Simulation summary

compound  symmetry  theory  remark  result
monoclinic Tl4OBrCl  P21/m  r2SCAN+rVV10  -  Tl 6s electron count per atom (filled states) 1.7; band center ε_6s − E_VBM of occupied Tl states -3.75 eV; Tl 6p electron count per atom (filled states) 0.8; band center ε_6p − E_VBM of occupied Tl states -2.59 eV; O 2p electron count per atom (filled states) 4.9; band center ε_2p − E_VBM of occupied O states -1.89 eV
omega-phase FeCu2Al7  -  r²SCAN  -  ε_2 at 0.5 eV excluding the intraband (Drude) term 69; ε_2 at 0.75 eV excluding the intraband (Drude) term 43; ε_2 at 1 eV excluding the intraband (Drude) term 36; ε_2 at 1.25 eV excluding the intraband (Drude) term 34; ε_2 at 1.5 eV excluding the intraband (Drude) term 31; ε_2 at 2 eV excluding the intraband (Drude) term 37
monoclinic RbV5S8  Cm  r²SCAN  -  ⟨V_Bader⟩(Rb) 24.3 Å3; ⟨V_Bader⟩(V) 9.6 Å3; ⟨V_Bader⟩(S) 23.5 Å3
monoclinic CsLiCdBr4  P21/m  r2SCAN+rVV10  -  energy offset between the first and second valence bands 0.14 eV
tetragonal Ca5Zn4Sn  P4/mmm  r²SCAN  -  ε_2 at 3 eV excluding the intraband (Drude) term 6.3; ε_2 at 5 eV excluding the intraband (Drude) term 3.9
tetragonal SmAsSe  P4/nmm  r²SCAN  -  DOS at the Fermi level 0.14 per eV per atom
monoclinic CuGaOS  P21/c  r²SCAN  -  avg. Bader charge (Cu) 0.52 e; avg. Bader charge (Ga) 1.74 e; avg. Bader charge (O) -1.32 e; avg. Bader charge (S) -0.95 e
orthorhombic Ti2MnB2  Immm  r²SCAN  -  magnetic moment 0.00 μB per atom
tetragonal YBiS  P4/nmm  r2SCAN+rVV10  -  DOS at the Fermi level (SOC included) 0.29 per eV per atom
orthorhombic Ca2Ni4Ge3  Cmce  r²SCAN  -  ⟨V_Bader⟩(Ca) 12.5 Å3; ⟨V_Bader⟩(Ni) 14.8 Å3; ⟨V_Bader⟩(Ge) 18.2 Å3
orthorhombic SrAgAl4  Cmcm  r²SCAN  -  4d-projected local density of states at the Fermi level per eV per strontium atom 0.30; 4d-projected local density of states at the Fermi level per eV per silver atom 0.035; 3p-projected local density of states at the Fermi level per eV per aluminum atom 0.19
monoclinic Ca3Pt2Zn4  C2/m  r²SCAN  -  elastic constant C11 74.9 GPa; elastic constant C12 48.6 GPa; elastic constant C13 28.1 GPa; elastic constant C22 95.4 GPa; elastic constant C23 59.7 GPa; elastic constant C33 65.7 GPa
hexagonal Hf5CuSn3  P63/mcm  r²SCAN  -  real part of the dielectric function at 633 nm 5.4; Im(ε) at 633 nm 15
monoclinic CaGaSbO5  C2/c  r²SCAN  -  energy above the ground-state hull 0.0 meV per atom; cohesive energy 4.98 eV/atom; mass density 5.07 g/cm³; formation energy with SOC -2.269 eV/atom
tetragonal CaAu4Cd2  I4/mmm  r²SCAN  -  Au 5d electron count per atom (filled states) 9.8; Au 5d-band center vs. E_F (occupied states) -4.60 eV; Cd 4d electron count per atom (filled states) 10; Cd 4d-band center vs. E_F (occupied states) -9.40 eV
orthorhombic HfZr12Bi3  Pmmm  r²SCAN  -  ε_2 at 0.5 eV excluding the intraband (Drude) term 110; ε_2 at 0.75 eV excluding the intraband (Drude) term 67; ε_2 at 1 eV excluding the intraband (Drude) term 40; ε_2 at 1.25 eV excluding the intraband (Drude) term 28; ε_2 at 1.5 eV excluding the intraband (Drude) term 25; ε_2 at 2 eV excluding the intraband (Drude) term 23
triclinic Gd7Ti8O26  P1  r2SCAN+U  -  Gd 5d electron count per atom (filled states) 1.1; band center ε_5d − E_VBM of occupied Gd states -4.55 eV; Gd 4f electron count per atom (filled states) 7.1; band center ε_4f − E_VBM of occupied Gd states -4.24 eV; Ti 3d electron count per atom (filled states) 1.9; band center ε_3d − E_VBM of occupied Ti states -5.06 eV
rhombohedral Na4Er3YSe8  R-3m  HSE  4f levels left out  calculated bandgap energy 2.66 eV
Ti2Ir2Cu2GaAl  P-4m2  r²SCAN  -  bulk resistivity times mean free path along the axis where the product is largest 11.0 ×10⁻¹⁶ Ω m²
hexagonal V4AuSiC2  P-6m2  r²SCAN  -  volume-normalized absorption cross section of a small nanosphere in water (400–700 nm) 16 μm²/μm³; volume-normalized absorption cross section of a small nanosphere in water (700–1350 nm) 3.8 μm²/μm³
Ti2I3Br  Pmn21  r2SCAN+U+rVV10  -  shortest Ti–Br distance 2.75 Å; shortest Ti–I distance 2.91 Å
Sc3InSn2  C2/c  r²SCAN  -  volume-normalized absorption cross section of a small nanosphere in water (400–700 nm) 14 μm²/μm³; volume-normalized absorption cross section of a small nanosphere in water (700–1350 nm) 4.8 μm²/μm³
rhombohedral RbTl2UBr6  R3  r2SCAN+U  -  cell volume per atom 41.8 Å³ per atom
triclinic Re2O4Cl5  P1  r2SCAN+rVV10  -  G-modulus 6.7 GPa; Young's modulus 17.2 GPa; transverse contraction ratio 0.28; mass density 4.28 g/cm³; K 12.5 GPa; A_U 1.1
monoclinic HfTi2Ni2Pd2As4  Pm  r²SCAN  -  ⟨V_Bader⟩(Hf) 13.4 Å3; ⟨V_Bader⟩(Ti) 10.5 Å3; ⟨V_Bader⟩(Ni) 13.0 Å3; ⟨V_Bader⟩(Pd) 17.4 Å3; ⟨V_Bader⟩(As) 20.2 Å3
cubic Sc4NiZn  F-43m  r²SCAN  -  E_f -0.32 eV/atom
Y3GeOS  P21/m  r²SCAN  -  Y 4d electron count per atom (filled states) 1.7; Y 4d-band center vs. E_F (occupied states) -3.26 eV; Ge 4s electron count per atom (filled states) 1.4; Ge 4s-band center vs. E_F (occupied states) -8.35 eV; Ge 4p electron count per atom (filled states) 3.3; Ge 4p-band center vs. E_F (occupied states) -1.92 eV
monoclinic Mg8Ni2Pd  C2/m  r²SCAN  metallic, and in good metals electrons carry most of the heat  B/G ratio 3.31; longitudinal wave speed c_L 4.60 km s⁻¹; transverse speed of sound 2.13 km s⁻¹; average elastic wave velocity v_m 2.40 km s⁻¹; θ_Debye 276 K; minimum lattice thermal conductivity κ_min 0.73 W/mK
tetragonal Rh3AgZn4  P4/mmm  r²SCAN  -  E_f -0.40 eV/atom
monoclinic Ni6Rh2Zn  C2/m  r²SCAN  -  bulk modulus B_0 212 GPa
Ti8C3N3S2  P-3m1  r²SCAN  -  width of the photon-energy range with hyperbolic dispersion 0.00 eV; absorptive part ε_2 of the interband dielectric function averaged from 800 to 2500 nm 46
monoclinic Tl3U2VS6  C2/m  r²SCAN  -  U spin moment magnitude (with SOC) 2.11 μB; V spin moment magnitude (with SOC) 2.39 μB; total spin mag. moment incl. SO coupling 7.72 μB per formula unit